DFT results

Formula; Case; Functional; Remark; Hf 4f7/2 core ionization energy (relative to the vacuum level of the surface with no adsorbate, calibrated using one experimental peak) [eV]
hydroxylated monoclinic HfO2(-111), with 2.3 terminal OH and 2.3 bridging OH per nm²; "surface Hf atom (bonded to 6 O, and to N of the adsorbate; 1.8 Å below the adsorbate-free surface's top heavy atom; one of 2 alike) beside the adsorbed product of the step O-H* + Sb(NMe2)3 → O-Sb(NMe2)2* + HNMe2, coverage 0.76 per nm²"; HSE06 ΔSCF on r2SCAN+rVV10 geometries; "its lab check passed, but had no case like this; its calibration, in a metal, may not carry over; the product may have lower forms; less sure, as electrons probably drifted into a level that the hole pulls down; less sure for a transition metal in a compound"; 21.33